First-principles data

A B_Al center (site 3 of 3) in trigonal Al3GaIn4N8 [P3m1] (substituted fraction x = 1/9) was studied in PBEsol, where its substitution energy equals 3.14 eV. The (100) face of inverse trirutile Cr2O6W (d_slab = 9.1 Å) was studied in AM05 (remark: not the ground state), where its electron affinity equals 5.23 eV. Within PET-MAD-S 1.6 (machine-learned potential), a neutral V_Ti center (site 4 of 4) in triclinic Se5Ti3 [P-1] (Ti-rich case, periodic cell with 32 atoms) is found to have a defect formation energy of 3.52 eV. In substituting for Nb in Li2NbO3 [C2/m] (1 in 6) was studied in optB88-vdW (remark: doubtful: it includes the strain energy of another functional's geometry), where its substitution energy equals 3.24 eV. Within HSE06, the (100) face of monoclinic Al2Fe8Si [C2/m] (d_slab = 5.0 Å) is found to have a work function of 3.86 eV. Ta substituting for Mg in akimotoite (MgSiO3) [R-3] (1 in 8) was studied in mBEEF (remark: doubtful: it includes the strain energy of another functional's geometry), where its substitution energy equals 6.97 eV. Within PET-MAD-S 1.6 (machine-learned potential), a Ge_C center in hexagonal C2InSiTi4 [P-6m2] (substituted fraction x = 1/8) is found to have a substitution energy of 3.59 eV. tetragonal Hf4RuZn3 [P4/mmm] was studied in SG4 (remark: doubtful: it includes the strain energy of another functional's geometry), where its energy of formation equals -0.34 eV/atom. The (10-10) face of rhombohedral SnY4Zn3 [R-3m] (d_slab = 5.8 Å) was studied in HSEsol, where its density of states within about 0.2 eV of the Fermi level equals 0.714 states/eV per atom. Within SevenNet-l3i5 (machine-learned potential), tetragonal Ni8Ti3Zr5 [I4/mmm] is found to have a volume of 15.6 Å³/atom. Y3Pd2Al [P4/mmm] was studied in PBEsol, where its volume equals 21.5 Å³/atom. The (010) face of monoclinic KN4Rb [C2/m] (d_slab = 6.7 Å) was studied in LDA (remark: doubtful: it includes the strain energy of another functional's geometry), where its surface energy equals 0.35 J/m2.